WC run on full-Heusler AlCo2Mn finished: calculated band gap = 0.00 eV